According to HSE12, La4SiGeBr4 (space group P2/m) has a computed energy band gap of 0.8 eV.

According to HSE06, the (010) surface of Nb3WMo2 (space group Cm) (9.6 Å film) has a computed energy band gap of 0.0 eV.